Ag2Ga3 [P-3m1] / PET-OMat-S (machine-learned potential) / c44: 6.33 GPa / Hill-averaged Poisson ratio: 0.439 / polycrystalline longitudinal sound velocity: 3.242 km/s / polycrystalline transverse sound velocity: 1.070 km/s / θD from elastic constants: 134.9 K
Al4NAs3 [I-42m] / GGA-PBEsol (remark: without LO-TO splitting) / highest-frequency Γ mode without LO–TO splitting: 573 cm^-1